Calculated properties

| formula | symmetry | case | functional | remark | result | experiment |
|---|---|---|---|---|---|---|
| NaLaTe2 | R-3m | - | PET-OMat-S (machine-learned potential) | - | Voigt–Reuss–Hill shear modulus 14.55 GPa; isotropic Young's modulus in the Voigt–Reuss–Hill (VRH) scheme 36.83 GPa; elastic stiffness constant C11 54.86 GPa; elastic stiffness constant C12 17.29 GPa; elastic stiffness constant C13 16.30 GPa; elastic stiffness constant C33 33.18 GPa | - |
| RhF3 | R-3c, rhombohedral | - | r²SCAN | - | Voigt–Reuss–Hill shear modulus 38.97 GPa; isotropic Young's modulus in the Voigt–Reuss–Hill (VRH) scheme 98.41 GPa; elastic stiffness constant C11 109.5 GPa; elastic stiffness constant C12 28.91 GPa; elastic stiffness constant C13 59.12 GPa; elastic stiffness constant C33 120.8 GPa | - |
| scheelite-type YVO4 | I41/a | - | GGA-PBEsol | - | Voigt–Reuss–Hill shear modulus 60.62 GPa; isotropic Young's modulus in the Voigt–Reuss–Hill (VRH) scheme 160.8 GPa; elastic stiffness constant C11 250.3 GPa; elastic stiffness constant C12 127.3 GPa; elastic stiffness constant C13 104.0 GPa | YVO4 (I41/amd): Young's modulus 133 GPa |
| InAlGaAs2Sb | Cm | - | GGA-PBEsol | - | Voigt–Reuss–Hill shear modulus 29.58 GPa; isotropic Young's modulus in the Voigt–Reuss–Hill (VRH) scheme 75.60 GPa; ω_max(Γ) of the simulation cell 341.7 1/cm; formation energy referenced to the Cm phases of InGa2As2Sb and InAl2As2Sb 7.911 meV per atom; VRH Poisson's ratio 0.278; calculated Vickers hardness (empirical relation) 4.467 GPa | - |
| Nb4Cu | Fmmm, orthorhombic | - | PET-OMat-S (machine-learned potential) | - | Voigt–Reuss–Hill shear modulus 40.85 GPa; isotropic Young's modulus in the Voigt–Reuss–Hill (VRH) scheme 113.1 GPa; VRH Poisson's ratio 0.384; polycrystalline P-wave velocity 5.079 km/s; shear sound speed (polycrystalline) 2.203 km/s; Debye temperature derived from elastic moduli 287.2 K | - |
| Sc2BiAs | R-3m, rhombohedral | - | PET-OMAD-S (machine-learned potential) | - | Voigt–Reuss–Hill shear modulus 38.44 GPa; isotropic Young's modulus in the Voigt–Reuss–Hill (VRH) scheme 98.21 GPa; elastic stiffness constant C11 117.5 GPa; elastic stiffness constant C12 41.58 GPa; elastic stiffness constant C13 58.59 GPa; elastic stiffness constant C33 110.2 GPa | - |
| Rb2NaRhH6 | P-3m1, trigonal | - | HSE | - | Voigt–Reuss–Hill shear modulus 8.55 GPa; isotropic Young's modulus in the Voigt–Reuss–Hill (VRH) scheme 21.08 GPa; elastic stiffness constant C11 29.02 GPa; elastic stiffness constant C12 8.66 GPa; elastic stiffness constant C13 -0.92 GPa; elastic stiffness constant C33 47.10 GPa | - |
| HfNbN2 | P-6m2, hexagonal | (1,1) superlattice | PET-OMat-S (machine-learned potential) | - | Voigt–Reuss–Hill shear modulus 149.5 GPa; isotropic Young's modulus in the Voigt–Reuss–Hill (VRH) scheme 382.4 GPa; ω_max(Γ) of the simulation cell 636.1 1/cm; VRH Poisson's ratio 0.279; polycrystalline P-wave velocity 6.644 km/s; shear sound speed (polycrystalline) 3.680 km/s | - |
| Fe3InSn2 | P6/mmm, hexagonal | - | MACE-MPA-0 (machine-learned potential) | not the ground state | Voigt–Reuss–Hill shear modulus 45.22 GPa; isotropic Young's modulus in the Voigt–Reuss–Hill (VRH) scheme 116.6 GPa; elastic stiffness constant C11 160.9 GPa; elastic stiffness constant C12 79.35 GPa; elastic stiffness constant C13 45.18 GPa; elastic stiffness constant C33 171.5 GPa | - |
| InAl3Sb2P2 | P3m1 | - | GGA-PBEsol | - | Voigt–Reuss–Hill shear modulus 30.71 GPa; isotropic Young's modulus in the Voigt–Reuss–Hill (VRH) scheme 79.05 GPa; elastic stiffness constant C11 106.0 GPa; elastic stiffness constant C12 43.74 GPa; elastic stiffness constant C13 32.23 GPa; elastic stiffness constant C33 129.3 GPa | - |
| La3SnO | Pm-3m, cubic | - | SevenNet-l3i5 (machine-learned potential) | - | Voigt–Reuss–Hill shear modulus 16.57 GPa; isotropic Young's modulus in the Voigt–Reuss–Hill (VRH) scheme 45.60 GPa; elastic stiffness constant C11 86.36 GPa; elastic stiffness constant C12 48.96 GPa; elastic stiffness constant C44 15.28 GPa; VRH Poisson's ratio 0.376 | - |
| RbCu2AgTeSe | Cm | - | MACE-MPA-0 (machine-learned potential) | - | Voigt–Reuss–Hill shear modulus 6.90 GPa; isotropic Young's modulus in the Voigt–Reuss–Hill (VRH) scheme 17.78 GPa; ω_max(Γ) of the simulation cell 299.1 1/cm; formation energy referenced to the P3m1 phases of RbCu3TeSe and RbAg3TeSe 0.405 meV per atom; VRH Poisson's ratio 0.289; polycrystalline P-wave velocity 2.256 km/s | - |
| Rb2Li2ZnCdSe4 | C222 | - | MACE-MPA-0+D3(BJ) (machine-learned potential) | - | Voigt–Reuss–Hill shear modulus 15.13 GPa; isotropic Young's modulus in the Voigt–Reuss–Hill (VRH) scheme 37.85 GPa; VRH Poisson's ratio 0.251; polycrystalline P-wave velocity 3.184 km/s; shear sound speed (polycrystalline) 1.837 km/s; Debye temperature derived from elastic moduli 207.3 K | - |
| HgZn2Te3 | C2, monoclinic | - | PET-OMat-S (machine-learned potential) | - | Voigt–Reuss–Hill shear modulus 18.07 GPa; isotropic Young's modulus in the Voigt–Reuss–Hill (VRH) scheme 46.07 GPa; VRH Poisson's ratio 0.275; polycrystalline P-wave velocity 2.916 km/s; shear sound speed (polycrystalline) 1.625 km/s; Debye temperature derived from elastic moduli 175.6 K | - |
| LaYO4 | P1, triclinic | - | MACE-MPA-0 (machine-learned potential) | - | Voigt–Reuss–Hill shear modulus 42.17 GPa; isotropic Young's modulus in the Voigt–Reuss–Hill (VRH) scheme 111.1 GPa; ω_max(Γ) of the simulation cell 759.0 1/cm; formation energy referenced to the Amm2 phases of LaO2 and YO2 6.823 meV per atom; VRH Poisson's ratio 0.317; polycrystalline P-wave velocity 5.329 km/s | - |
| Ta2NbW3C4 | Pm, monoclinic | - | PET-MAD-S 1.6 (machine-learned potential) | - | Voigt–Reuss–Hill shear modulus 139.5 GPa; isotropic Young's modulus in the Voigt–Reuss–Hill (VRH) scheme 359.1 GPa; ω_max(Γ) of the simulation cell 669.2 1/cm; formation energy referenced to the R-3m phases of TaNb2C2 and TaW2C2 -3.178 meV per atom; VRH Poisson's ratio 0.287; polycrystalline P-wave velocity 5.688 km/s | - |
| TiNbN2 | Pmma, orthorhombic | - | PET-OMat-S (machine-learned potential) | - | Voigt–Reuss–Hill shear modulus 142.3 GPa; isotropic Young's modulus in the Voigt–Reuss–Hill (VRH) scheme 365.5 GPa; VRH Poisson's ratio 0.284; polycrystalline P-wave velocity 8.326 km/s; shear sound speed (polycrystalline) 4.573 km/s; Debye temperature derived from elastic moduli 697.7 K | - |
| In7AlN4P4 | P3m1, trigonal | - | GGA-PBEsol | - | Voigt–Reuss–Hill shear modulus 29.62 GPa; isotropic Young's modulus in the Voigt–Reuss–Hill (VRH) scheme 79.95 GPa; elastic stiffness constant C11 119.0 GPa; elastic stiffness constant C12 71.04 GPa; elastic stiffness constant C13 64.73 GPa; elastic stiffness constant C33 164.9 GPa | - |
| TiNbGe | I4/mmm, tetragonal | - | PET-OMat-S (machine-learned potential) | - | Voigt–Reuss–Hill shear modulus 51.42 GPa; isotropic Young's modulus in the Voigt–Reuss–Hill (VRH) scheme 137.3 GPa; elastic stiffness constant C11 188.0 GPa; elastic stiffness constant C12 146.9 GPa; elastic stiffness constant C13 72.22 GPa; elastic stiffness constant C33 296.1 GPa | - |
| Sr2In | I4/mmm, tetragonal | - | PET-MAD-S 1.6 (machine-learned potential) | - | Voigt–Reuss–Hill shear modulus 13.14 GPa; isotropic Young's modulus in the Voigt–Reuss–Hill (VRH) scheme 31.35 GPa; elastic stiffness constant C11 35.81 GPa; elastic stiffness constant C12 9.12 GPa; elastic stiffness constant C13 11.12 GPa; elastic stiffness constant C33 22.04 GPa | - |
| BeHg2Zn2Te5 | R3m, rhombohedral | - | PET-MAD-S 1.6 (machine-learned potential) | - | Voigt–Reuss–Hill shear modulus 19.57 GPa; isotropic Young's modulus in the Voigt–Reuss–Hill (VRH) scheme 51.16 GPa; elastic stiffness constant C11 69.88 GPa; elastic stiffness constant C12 28.92 GPa; elastic stiffness constant C13 28.41 GPa; elastic stiffness constant C33 89.56 GPa | - |
| Co4Mn3Fe | Im-3m, cubic | - | PET-OMat-S (machine-learned potential) | - | Voigt–Reuss–Hill shear modulus 96.24 GPa; isotropic Young's modulus in the Voigt–Reuss–Hill (VRH) scheme 237.2 GPa; ω_max(Γ) of the simulation cell 299.9 1/cm; formation energy referenced to the Pm-3m phases of CoFe and CoMn 0.426 meV per atom; VRH Poisson's ratio 0.232; polycrystalline P-wave velocity 5.824 km/s | - |
| CaAl2Si2O8 | P-3, trigonal | - | MACE-MPA-0 (machine-learned potential) | - | Voigt–Reuss–Hill shear modulus 45.24 GPa; isotropic Young's modulus in the Voigt–Reuss–Hill (VRH) scheme 117.0 GPa; elastic stiffness constant C11 181.9 GPa; elastic stiffness constant C12 75.30 GPa; elastic stiffness constant C13 48.35 GPa; elastic stiffness constant C33 149.5 GPa | CaAl2Si2O8 (Ca-feldspar, P-1): Young's modulus 99 GPa; CaAl2Si2O8 (anorthite, P-1): shear modulus 39.9 GPa (single crystal, 298 K, isotropic average) |
| cristobalite-type BPO4 | I-4 | at 4 GPa | r²SCAN | - | Voigt–Reuss–Hill shear modulus 69.00 GPa; isotropic Young's modulus in the Voigt–Reuss–Hill (VRH) scheme 160.2 GPa; elastic stiffness constant C11 171.7 GPa; elastic stiffness constant C12 -27.47 GPa; elastic stiffness constant C13 69.99 GPa | - |